Simulation summary

We ran r2SCAN meta-GGA on HfNi$_4$Pt [No. 216] and found that its atomic volume is 12.6 Å³/atom.
We ran r2SCAN+rVV10 on C$_{16}$H$_{20}$Br$_4$CdN$_6$O$_8$ [No. 2] and found that its atomic volume is 11.0 Å³/atom.
When NaTeI$_4$ [No. 119] is calculated with r2SCAN+rVV10, the Drude plasma frequency is 3.97 eV, the square root of the mean-square Fermi velocity is 12.2 ×10⁵ m/s, the ρλ is 37.9 ×10⁻¹⁶ Ω m², the smallest principal plasma frequency is 0.25 eV, the ω$_p$,max is 4.86 eV and the ρ × λ (best axis) is 25.3 ×10⁻¹⁶ Ω m².
When Cs$_2$Li$_2$PaTe$_4$ [No. 12] is calculated with HSE06 hybrid DFT, the computed min. direct gap is 2.19 eV.
We ran r2SCAN+U on RbAcCoO$_4$ [No. 11] and found that its minimum cobalt–oxygen bond distance d$_{min}$ is 1.78 Å, its minimum actinium–oxygen bond distance d$_{min}$ is 2.52 Å and its minimum rubidium–oxygen bond distance d$_{min}$ is 3.02 Å.
We ran r2SCAN meta-GGA on LaMg$_2$Ge [No. 123] and found that its Bader volume averaged over La sites is 25.6 Å^3, its Bader volume averaged over Mg sites is 17.3 Å^3 and its Bader volume averaged over Ge sites is 39.1 Å^3.
We ran r2SCAN+rVV10 on CeNpSe$_2$S [No. 63] and found that its formation energy from the elements is -2.12 eV per atom.
When La$_6$Pt$_5$Au [No. 12] is calculated with r2SCAN meta-GGA, the reflectance (λ = 450 nm) is 22 %, the reflectance (λ = 550 nm) is 88 %, the reflectance (λ = 633 nm) is 78 % and the reflectance (λ = 650 nm) is 76 %.
We ran HSE06 hybrid DFT on Cl4 I2 Pd1 Tl2 [C2/m, monoclinic] and found that its computed energy band gap is 1.16 eV.
When Li$_3$Sr$_3$Ni$_4$N$_4$ [No. 71] is calculated with r2SCAN meta-GGA, the logarithmic derivative of the magnetic moment with respect to volume is 0.29 and the bulk modulus is 64.0 GPa.
When Mg2Be3(PO4)3(OH)·6H2O [P63] is calculated with r2SCAN meta-GGA, the computed min. direct gap is 6.23 eV.
We ran r2SCAN meta-GGA on Y$_2$Ir$_5$GaB$_2$ [No. 127] and found that its modulus of rigidity (G) is 100 GPa, its E is 261 GPa, its Poisson's ratio ν is 0.30, its mass density is 14.3 g/cm^3, its bulk modulus is 218 GPa and its universal anisotropy index (5G_V/G$_R$ + K$_V$/K$_R$ − 6) is 0.13.
When Tb$_5$Ga$_3$ [No. 140] is calculated with r2SCAN meta-GGA, the worst-axis resistivity scaling figure of merit ρ$_0$ × λ is 64.1 ×10⁻¹⁶ Ω m² and the current spin polarization is -19 %.
When Sc$_2$Mn$_2$GeSiC [No. 8] is calculated with r2SCAN meta-GGA, the logarithmic derivative of the magnetic moment with respect to volume is 2.07 and the bulk modulus is 105 GPa.
We ran r2SCAN+rVV10 on Nb$_2$MoSe$_6$ [No. 12] and found that its Bader volume averaged over Nb sites is 13.0 Å^3, its Bader volume averaged over Mo sites is 14.7 Å^3 and its Bader volume averaged over Se sites is 26.3 Å^3.
When Cs$_2$LuF$_5$ [No. 12] is calculated with r2SCAN meta-GGA, the minimum lutetium–fluorine bond distance d$_{min}$ is 2.09 Å and the minimum cesium–fluorine bond distance d$_{min}$ is 2.98 Å.
We ran r2SCAN meta-GGA on Sc$_3$Ga$_4$Al$_2$ [No. 12] and found that its EFG tensor eigenvalue V$_{zz}$ for Al is 2.09 ×10²¹ V/m², its Al-site field-gradient asymmetry parameter is 0.12, its Al quadrupolar coupling constant C$_Q$ (absolute value) is 7.40 MHz and its highest Al NQR frequency is 2.21 MHz.
We ran r2SCAN meta-GGA on Y$_2$CuAl$_3$ [No. 156] and found that its EFG tensor eigenvalue V$_{zz}$ for Cu is 2.90 ×10²¹ V/m², its Cu-site field-gradient asymmetry parameter is 0.00, its Cu quadrupolar coupling constant C$_Q$ (absolute value) is 15.4 MHz and its highest Cu NQR frequency is 7.71 MHz.
When CuMnBr5 [C2/c] is calculated with r2SCAN+U+rVV10, the worst-axis resistivity scaling figure of merit ρ$_0$ × λ is 243 ×10⁻¹⁶ Ω m² and the current spin polarization is 100 %.
We ran r2SCAN meta-GGA on SrAu$_2$S$_4$ [No. 88] and found that its electron effective mass m* is 1.10 m₀.
We ran r2SCAN+U shifted to the HSE06 gap on Ca2AcUO6 [R3] and found that its long-wavelength refractive index is 1.93, its electronic contribution to the dielectric constant is 3.72, its n(589 nm) is 1.96, its Δn(λ → ∞) is 0.014, its birefringence Δn at 589 nm is 0.014 and its Abbe number (ν$_d$) is 37.
We ran HSE06 hybrid DFT on CaPdO$_3$ [No. 63] and found that its computed min. direct gap is 2.51 eV and its computed band gap with SOC is 2.50 eV.
We ran r2SCAN meta-GGA on TiNb14Al [P4/mmm] and found that its n(Ti 3d) per atom summed over filled states is 2.7, its mean energy of the filled titanium 3d states measured from the Fermi level is -1.20 eV, its n(Nb 4d) per atom summed over filled states is 4.3, its mean energy of the filled niobium 4d states measured from the Fermi level is -1.72 eV, its n(Al 3p) per atom summed over filled states is 2.3 and its mean energy of the filled aluminum 3p states measured from the Fermi level is -2.56 eV.
We ran r2SCAN meta-GGA on Sr$_2$MnN$_2$ [No. 12] and found that its computed min. direct gap is 0.76 eV.